DFT results

When an antiparallel bilayer of MgCl2 on H-MoTe2 sliding from AbA BaC to AbA CbA stacking (site order bottom to top, uppercase = anion, coherently strained layers) is calculated with optB86b-vdW (remark: not checked against measurements; sensitive to the choice of valence shells), the interlayer binding energy per unit area in the AbA BaC configuration is 18.15 meV/Å², the energy barrier for sliding out of AbA BaC stacking is 12.62 meV per unit cell, the interlayer slip barrier per unit area from the AbA BaC-stacked structure is 1.155 meV/Å², the sliding barrier (out of AbA CbA stacking) is 6.45 meV per unit cell and the maximum interlayer shear stress τ_max (from AbA BaC stacking) is 256 MPa.
When a 5-layer stack of BN in Ab Bc Cb Bc Ca stacking (stacking sequence read from the bottom up, capital letters denote anions) is calculated with DFT (LDA) (remark: not checked against measurements; the LDA lacks long-range dispersion), the binding energy per pair of adjacent layers is 10.17 meV/Å².